We ran PW91 on bornhardtite (Co3Se4) (remark: doubtful) and found that its spin polarization near the Fermi level is -3.87 % and its largest local magnetic moment (spin contribution) is 0.175 μB.
When Fe2CoNi (space group P4/mmm, No. 123) is calculated with PBE (remark: doubtful), the spin polarization near the Fermi level is -75.25 %.
When Mn6FePd (space group Pm-3, No. 200) is calculated with PBEsol (remark: not the ground state), the spin polarization near the Fermi level is 14.30 % and the largest local magnetic moment (spin contribution) is 1.332 μB.
We ran vdW-DF on Li2FeO3 (space group C2/m) (+1% biaxial strain in the (001) plane) (remark: doubtful: the average over energy may be far from the value at the Fermi level itself, and can even change the other way) and found that its spin polarization near the Fermi level is -99.80 %.
When CrCoBr4 (space group Cmmm, No. 65) (pressure: 6 GPa) is calculated with PBEsol, the spin polarization near the Fermi level is 99.57 % and the largest local magnetic moment (spin contribution) is 2.858 μB.
When cubic perovskite PbVO3 is calculated with PBE (remark: doubtful), the spin polarization near the Fermi level is 20.30 % and the largest local magnetic moment (spin contribution) is 0.291 μB.
We ran PBE on Ba2Mn3As2O2 (space group I-4m2) (-3% uniaxial strain along [110], other dimensions held) (remark: doubtful) and found that its spin polarization near the Fermi level is -42.56 %.
We ran PBE on W2TiVO8 (space group Immm, No. 71) (under biaxial strain of +2.4% in the (001) plane, other dimensions fixed) (remark: not the ground state) and found that its spin polarization near the Fermi level is 27.83 % and its mean in-plane normal stress in the tension-positive convention is 13.01 GPa.
We ran PBE+D3(BJ) on VSe2 (space group P-3m1, No. 164) (remark: not the ground state) and found that its spin polarization near the Fermi level is -2.57 % and its largest local magnetic moment (spin contribution) is 0.517 μB.
We ran PBE on Cs2NaCoF6 (space group Fm-3m, No. 225) (under uniaxial strain of -1.5% in the [111] direction, other dimensions fixed) and found that its spin polarization near the Fermi level is -100 % and its largest local magnetic moment (spin contribution) is 3.008 μB.
When Ti4Co5Ni (space group P4/mmm, No. 123) is calculated with PBEsol, the spin polarization near the Fermi level is -10.84 %.
We ran PBEsol on Fe4Se3Te (space group Pmm2, No. 25) (-1% equibiaxial strain in (001)) (remark: doubtful) and found that its spin polarization near the Fermi level is -19.58 %.